Simulation summary

Crystal	Space group	System	Theory	Result
ordered Cd0.2Zn0.8O	I-4m2	-	DFT-r2SCAN	a-axis lattice constant 3.281 Å; cell parameter along the c axis 23.55 Å; calculated density 5.946 g/cc; mean nearest-neighbor separation 2.000 Å
Hf2ZrTiO8 (hafnium zirconium titanium oxide)	R3m	at p = 8 GPa	DFT-HSE06	calculated energy gap 3.62 eV